Simulation summary

Task: estimate the DFT (PBEsol) result for monoclinic La4AlSbS2 (P2/m, #10).
Answer: DOS near E_F (about ±0.4 eV) 0.627 states/eV per atom

Task: estimate the DFT (r2SCAN) result for Au6Sn2Bi3Sb (Amm2).
Answer: bulk modulus K 78 GPa

Task: estimate the DFT (r2SCAN) result for the trigonal Cr2InCl6(11-20) surface (P-31m, #162) (12.4 Å film).
Answer: maximum atom-resolved spin moment 3.503 μ_B

Q: What does DFT (r2SCAN) give for Sb substituting for Mo in W3MoSe4Te4 (P-6m2) (1 in 4) (remark: doubtful: it includes the strain energy of another functional's geometry)?
A: The substitutional energy is 3.79 eV.

Q: What does DFT (PBEsol) give for iron-site gold (Au_Fe) in cubic FeV2O4 (1 in 4)?
A: The DOS near E_F (about ±0.4 eV) is 0.743 states/eV per atom, the spin polarisation near the Fermi level is 82.63 %, the total magnetic moment per cell is 2.865 μ_B and the maximum atom-resolved spin moment is 3.181 μ_B.

Task: estimate the DFT (PBEsol) result for a neutral gallium monovacancy (V_Ga) (5-fold site) in tetragonal SrGa6 (P4/mmm, #123) (28-atom cell).
Answer: DOS near E_F (about ±0.4 eV) 0.350 states/eV per atom

Task: estimate the hybrid DFT (HSE06) result for Na4LiI5 (Immm).
Answer: atomic volume 32.7 Å³ per atom

Task: estimate the DFT (r2SCAN) result for rhombohedral Y2PdSe (R-3m, #166).
Answer: atomic volume 24.4 Å³ per atom

Task: estimate the DFT (r2SCAN) result for silicon-site indium (In_Si) in orthorhombic Mg2GeSiN4 (Pmn21, #31) (1 in 4).
Answer: cell length a 6.203 Å, unit-cell parameter b 5.774 Å, lattice constant c 5.170 Å, doped-site bond distance d_avg, averaged over the 4 nearest neighbours 2.116 Å and lattice volume change on a per-atom basis 4.121 %

Task: estimate the r²SCAN+rVV10 result for trigonal VRe2O8 (P-3m1, #164).
Answer: ΔH_f -1.87 eV atom⁻¹

Task: estimate the BLYP result for hexagonal Hf3Pt2NiAl3 (P-62m, #189).
Answer: atomic volume 17.6 Å³ per atom

Q: What does DFT (r2SCAN) give for the trigonal Au2Cu3InSn6(10-10) surface (P-3m1, #164) (7.4 Å film)?
A: The average nearest-neighbour interatomic distance is 2.662 Å, the geometric slab thickness excluding atomic radii is 6.848 Å and the minimum interatomic distance is 2.606 Å.

Task: estimate the optB88-vdW result for the tetragonal Li2O(001) surface (P42/mnm, #136) (13.8 Å film).
Answer: VBM depth below vacuum 5.31 eV

Q: What does PET-OMAD-S (machine-learned potential) give for tellurium-site bismuth (Bi_Te) in orthorhombic InTeS (Cmcm, #63) (1 in 12)?
A: The substitutional energy is 0.55 eV.

Q: What does hybrid DFT (HSE06) give for the orthorhombic Mg2ZnO3(010) surface (Ama2, #40) (7.9 Å film)?
A: The VBM depth below vacuum is 6.71 eV.

Q: What does DFT (r2SCAN) give for the triclinic MgTiO3(100) surface (P-1, #2) (15.1 Å film)?
A: The E_vac − E_CBM is 1.82 eV.

Task: estimate the PBEsol+DMFT result for iron-site manganese (Mn_Fe) in cubic ZrFe4Au (F-43m, #216) (1 in 16).
Answer: long-time d-shell moment in the paramagnet (maximum over sites) 2.943 μ_B and maximum instantaneous local moment of a d shell 3.270 μ_B

Q: What does hybrid DFT (HSE06) give for orthorhombic In3Al2N2P3 (Imm2, #44)?
A: The atomic volume is 18.9 Å³ per atom.

Q: What does DFT (PBEsol) give for zinc-site cobalt (Co_Zn) (site 2 of 3) in Zn2SiO4-V (Imma, #74) (1 in 8)?
A: The total magnetic moment per cell is 3 μ_B and the maximum atom-resolved spin moment is 2.569 μ_B.

Q: What does optB88-vdW give for a neutral hafnium monovacancy (V_Hf) (site 2 of 2) in trigonal Hf2Zr2NbS10 (P3m1, #156) (45-atom cell, from the pure elements) (remark: doubtful: it includes the strain energy of another functional's geometry)?
A: The energy of formation is 7.74 eV.

Task: estimate the EAM (force field) result for the (110) surface of Mg2PdAu8 (C2/m) (7.8 Å film).
Answer: surface formation energy 1.01 J m-2

Q: What does HISS give for a sheet of rhombohedral SnGeO3 (R-3, #148) (2 layers)?
A: The theoretical E_gap is 3.49 eV.

Task: estimate the hybrid DFT (HSE06) result for zinc-site cobalt (Co_Zn) in wurtzite ZnO (P63mc, #186) (1 in 24) (remark: doubtful: it includes the strain energy of another functional's geometry).
Answer: substitutional energy 0.00 eV

Task: estimate the BEEF-vdW result for the tetragonal Sc2Pt2In(100) surface (P4/mbm, #127) (11.3 Å film) (remark: doubtful: it includes the strain energy of another functional's geometry).
Answer: surface formation energy 1.42 J m-2